Computed values

formula, system, method, remark, result
isolated slab with 10 metal-atom layers built from bulk ferroelectric Pca21 ZrO2 in the (111) orientation, "P ∥ c, F⁻(ads) on the P+ face and substitutional F_O on the P− face, 1 of each per 46 Å² cell", PBEsol on r2SCAN+rVV10 geometries, not checked against measurements; the bare film is only metastable, "formation energy per surface charge pair from the bare film and HF, with H2O as byproduct (negative values are favorable) -3.790 eV"
vacuum-separated HfO2 (001) slab containing 6 cation planes and constructed from the tetragonal structure (space group P42/nmc), "1 adsorbed HF per face per 25 Å² surface unit cell, indices based on a 3.6 × 3.6 × 5.2 Å unit cell", r2SCAN+rVV10, "not checked against measurements; the film left that phase as it relaxed, and what it became depends on the search; the bare film is only metastable", adsorption energy per HF relative to the bare film (negative if favorable) -2.882 eV
isolated slab with 5 metal-atom layers built from bulk ferroelectric Pca21 Hf0.5Zr0.5O2 in the (111) orientation, "polar axis c, Hf and Zr in alternate planes, with 1 × (O replaced by N on the positive face and H⁺ added on the negative face) per 45 Å² cell", LDA on r2SCAN+rVV10 geometries, not checked against measurements, "formation energy per surface charge pair from the bare film and NH3, with H2O as byproduct (negative values are favorable) 0.444 eV"